{"formula": "2H-vanadium(IV) sulfide", "case": "(0001) surface plane", "xc": "r2SCAN+rVV10", "surface energy [J m⁻²]": 0.18}
{"formula": "Al3NbO6", "sg": "P1, triclinic", "xc": "r2SCAN meta-GGA", "ΔH_f [eV per atom]": -3.03}
{"formula": "CaTi2O4-type magnesium aluminum oxide", "xc": "r2SCAN meta-GGA", "magnetization M [μB/atom]": 0.00}
{"formula": "Tl3FeI5", "sg": "P2_1/m, monoclinic", "xc": "r2SCAN+U+rVV10", "ΔH_f [eV per atom]": -0.59}
{"formula": "YZrIrO6", "sg": "Pca2_1, orthorhombic", "xc": "r2SCAN+rVV10", "largest atomic magnetic moment [Bohr magnetons]": 0.56, "spontaneous magnetization [T]": 0.00, "lowest energy among non-FM spin configurations, referenced to FM [meV per magnetic atom]": -82}
{"formula": "Cu4Sc4O9", "sg": "P21/m", "xc": "r2SCAN+U", "ΔH_f [eV per atom]": -2.56}
{"formula": "MgVN2", "sg": "P6_3/mmc, hexagonal", "case": "nonmagnetic calculation", "xc": "r2SCAN meta-GGA", "ΔH_f [eV per atom]": -1.12}
{"formula": "Co4Rh5Be3", "sg": "P4/mmm, tetragonal", "xc": "GGA-PBEsol", "remark": "the magnetic order is undecided", "largest atomic magnetic moment [Bohr magnetons]": 1.84, "spontaneous magnetization [T]": 0.00, "Fermi-level spin polarization magnitude [%]": 0.00, "lowest energy among non-FM spin configurations, referenced to FM [meV per magnetic atom]": -2}
{"formula": "Cu5RuO4", "sg": "C2/m, monoclinic", "xc": "r2SCAN meta-GGA", "remark": "the magnetic order is undecided", "largest atomic magnetic moment [Bohr magnetons]": 0.71, "spontaneous magnetization [T]": 0.00, "Fermi-level spin polarization magnitude [%]": 0.00, "lowest energy among non-FM spin configurations, referenced to FM [meV per magnetic atom]": 0.0}
{"formula": "Nb2NiPd9", "sg": "I4/mmm", "xc": "GGA-PBEsol", "mass per unit volume [g cm⁻³]": 11.44, "ΔE vs. competing phases [meV atom⁻¹]": 51, "density of states at the Fermi level [per eV per atom]": 0.69}
{"formula": "Nb8Fe15Ru", "sg": "R-3m, rhombohedral", "xc": "r2SCAN meta-GGA", "shear modulus [GPa]": 88, "Young's modulus [GPa]": 226}
{"formula": "LaNi2Au3Sb4", "sg": "Amm2, orthorhombic", "xc": "r2SCAN+rVV10", "mass per unit volume [g cm⁻³]": 10.20, "ΔE vs. competing phases [meV atom⁻¹]": 278, "cohesive energy [eV per atom]": 3.87, "density of states at the Fermi level [per eV per atom]": 0.37}
{"formula": "VPd5Se", "sg": "P4/mmm, tetragonal", "xc": "GGA-PBEsol", "bulk modulus [GPa]": 160}
{"formula": "SnReCl6", "sg": "P-3", "xc": "r2SCAN+rVV10", "stabilisation energy of spiral magnetic order with respect to the lowest-energy collinear order [meV per magnetic atom]": 1.3, "spin-spiral rotation angle per unit length [° per nm]": 360, "pitch length of the magnetic spiral [Å]": 10, "spin-spiral turn angle between the closest neighbors that turn, measured from collinear alignment [°]": 13}
{"formula": "Sc4B3Bi", "sg": "Pcca, orthorhombic", "xc": "r2SCAN meta-GGA", "remark": "the magnetic order is undecided", "magnetization M [μB/atom]": 0.07}
{"formula": "CsFeSiO4", "sg": "Pmc2_1, orthorhombic", "xc": "r2SCAN meta-GGA", "lowest energy among non-FM spin configurations, referenced to FM [meV per magnetic atom]": -398}
{"formula": "Sb4As2Te3", "sg": "P-1, triclinic", "xc": "r2SCAN+rVV10", "magnetization M [μB/atom]": 0.00}
{"formula": "LuBiSnO6", "sg": "Pna2_1, orthorhombic", "xc": "r2SCAN+rVV10", "ΔH_f [eV per atom]": -2.13}
{"formula": "ScAl4Bi", "sg": "I4/mmm, tetragonal", "xc": "r2SCAN+rVV10", "atomic volume [Å³/atom]": 20.7}
{"formula": "iron trifluoride", "sg": "Cmcm, orthorhombic", "xc": "r2SCAN+U", "mass per unit volume [g cm⁻³]": 3.51, "ΔE vs. competing phases [meV atom⁻¹]": 165, "experimental value": "FeF3 (R-3c): density 3.5 g/cm³"}
{"formula": "boric oxide", "sg": "Cmc2_1, orthorhombic", "xc": "AFQMC on cohesion (against r2SCAN)", "auxiliary-field quantum Monte Carlo correction to the cohesive energy [eV per atom]": -0.07}
{"formula": "Mg2NiP2", "sg": "P3", "xc": "r2SCAN+rVV10", "mass per unit volume [g cm⁻³]": 3.21, "ΔE vs. competing phases [meV atom⁻¹]": 77, "cohesive energy [eV per atom]": 3.77, "density of states at the Fermi level [per eV per atom]": 0.17}
{"formula": "Ruddlesden–Popper Sr3Ti2O7", "xc": "r2SCANh", "ΔH_f [eV per atom]": -3.42}
{"formula": "Cu2Ta2Se5", "sg": "P312, trigonal", "xc": "r2SCAN+rVV10", "atomic volume [Å³/atom]": 19.9}
{"formula": "Ti7CrAl24", "sg": "P4/mmm, tetragonal", "xc": "r2SCAN meta-GGA", "shear modulus [GPa]": 96, "Young's modulus [GPa]": 223}
{"formula": "TiPtCu2", "sg": "P2_1/m, monoclinic", "xc": "r2SCAN meta-GGA", "magnetization M [μB/atom]": 0.00}
{"formula": "SrCaAu2As2", "sg": "Pnnm, orthorhombic", "case": "(031) surface plane", "xc": "r2SCAN+rVV10", "surface energy [J m⁻²]": 0.92}
{"formula": "NaMnMoO4F", "sg": "C2/c, monoclinic", "xc": "r2SCAN+U", "largest atomic magnetic moment [Bohr magnetons]": 4.22, "spontaneous magnetization [T]": 0.00, "lowest energy among non-FM spin configurations, referenced to FM [meV per magnetic atom]": -16}
{"formula": "LiMnVF7", "sg": "Cc", "xc": "r2SCAN+U", "bulk modulus [GPa]": 36}
{"formula": "MnCo2Ir", "sg": "P4/nmm, tetragonal", "xc": "r2SCAN meta-GGA", "ΔH_f [eV per atom]": -0.12}
{"formula": "MgSc2O4", "sg": "Fd-3m, cubic", "xc": "r2SCAN meta-GGA", "magnetization M [μB/atom]": 0.00}
{"formula": "silver metasilicate", "sg": "P2_12_12_1, orthorhombic", "xc": "r2SCAN+rVV10", "shear modulus [GPa]": 19, "Young's modulus [GPa]": 53}